Simulation summary

[hybrid DFT (HSE06)] orthorhombic Mg2GaSbN4 [Pmn21], Au_Mg center, substituted fraction x = 1/8: theoretical gap between filled and empty levels = 1.143 eV, net spin moment of the cell = 1 μB, largest spin moment on one atom = 0.312 μB
[DFT (r2SCAN)] monoclinic ZnS [Cm], Ge_S center (site 4 of 5), substituted fraction x = 1/20: theoretical gap between filled and empty levels = 0.000 eV
[DD-r²SCANH] BaSr2S3 [P-3m1], neutral Sr vacancy, 24-atom cell: theoretical gap between filled and empty levels = 0.000 eV, net spin moment of the cell = 2 μB, largest spin moment on one atom = 0.206 μB
[DFT (LDA)] cubic TiFeIrGa [F-43m], Pt_Ir center, substituted fraction x = 1/8: theoretical gap between filled and empty levels = 0.000 eV
[hybrid DFT (HSE06)] MgNiF5 [C2/c], neutral Mg interstitial, 28-atom cell (remark: not the ground state): theoretical gap between filled and empty levels = 0.144 eV, net spin moment of the cell = 8 μB, largest spin moment on one atom = 2.152 μB
[DFT (r2SCAN)] rutile GeO2, F_O center, x_F = 25%: theoretical gap between filled and empty levels = 0.000 eV
[HSE06+D3(BJ)] CuSiO3 [Pmma], Sc substituting for Cu, 12.5% Sc (remark: not the ground state): theoretical gap between filled and empty levels = 0.000 eV, net spin moment of the cell = 6 μB, largest spin moment on one atom = 0.786 μB
[AM05] orthorhombic TiSiC2 [Pmc21], Sc_Ti center, substituted fraction x = 1/8: theoretical gap between filled and empty levels = 0.000 eV
[r²SCAN0] rhombohedral In5Ga2As7 [R3m], V_In^0 center (site 2 of 5), 42-atom supercell: theoretical gap between filled and empty levels = 0.000 eV, largest spin moment on one atom = 0.125 μB
[DD-r²SCANH] triclinic CuZn2P2O8 [P-1], Mg_Zn center, substituted fraction x = 1/4: theoretical gap between filled and empty levels = 5.696 eV, net spin moment of the cell = 2 μB, largest spin moment on one atom = 0.812 μB
[hybrid DFT (HSE06)] CdSnSe2 [P-1], neutral Cd-on-Sn antisite (site 2 of 2), 24-atom cell: theoretical gap between filled and empty levels = 0.000 eV
[DFT (PBEsol)] monoclinic Co3Se4O10Cl2 [C2/m], H_i^0 center, 38-atom supercell: theoretical gap between filled and empty levels = 0.000 eV
[GW (G₀W₀@HSE06)] wurtsalt ZnZrN2 [P3m1], Si substituting for N (6-fold site), 1 in 18: theoretical gap between filled and empty levels = 0.936 eV
[vdW-DF2] orthorhombic Sn2SSe3 [Pmn21], V_S^0 center, 24-atom supercell: theoretical gap between filled and empty levels = 0.032 eV
[r²SCAN+rVV10] cubic AuCr4GaS8 [F-43m], V_S^0 center (next to 1 Au and 3 Cr), 28-atom supercell (remark: not the ground state; doubtful: the moment doesn't fit the electron count, so bands are partly filled on this k-mesh): theoretical gap between filled and empty levels = 0.000 eV
[DFT (PBEsol)] Ga7P3As3Sb [Cm], neutral Sb-on-As antisite (site 3 of 3), 42-atom cell (remark: doubtful: it relaxed to a cell whose proportions differ from the given one's by over 8%): theoretical gap between filled and empty levels = 0.000 eV
[vdW-DF-cx] orthorhombic PdSnS [Pca21], Sn_Pd^0 center, 24-atom supercell: theoretical gap between filled and empty levels = 0.000 eV
[hybrid DFT (HSE06)] orthorhombic Ga5AlP3Sb3 [Pmm2], Ga_Sb^0 center (site 3 of 3), 24-atom supercell: theoretical gap between filled and empty levels = 0.000 eV
[hybrid DFT (HSE06)] cubic Y3AlC [Pm-3m], Zn_Al center, substituted fraction x = 1/8 (remark: doubtful: the moment doesn't fit the electron count, so bands are partly filled on this k-mesh): theoretical gap between filled and empty levels = 0.000 eV, net spin moment of the cell = 1.49 μB, largest spin moment on one atom = 0.224 μB
[r²SCANh] tetragonal Zr2PdS4 [I41/amd], B_S center, substituted fraction x = 1/16: theoretical gap between filled and empty levels = 0.000 eV, largest spin moment on one atom = 0.138 μB
[hybrid DFT (HSE06)] stannite Cu2CdGeTe4: theoretical gap between filled and empty levels = 0.709 eV
[hybrid DFT (HSE06)] cubic Ba2UMnO6 [Fm-3m]: theoretical gap between filled and empty levels = 1.782 eV, largest spin moment on one atom = 4.070 μB
[DFT (PBEsol)] SnB2TiO6 [R-3], neutral O vacancy, 40-atom cell: theoretical gap between filled and empty levels = 0.929 eV
[r²SCAN+D3(BJ)] trigonal In3GaTe2Se2 [P3m1], Cl_Se center (site 4 of 4), substituted fraction x = 1/12: theoretical gap between filled and empty levels = 0.000 eV, theoretical widest gap near the Fermi level = 0.313 eV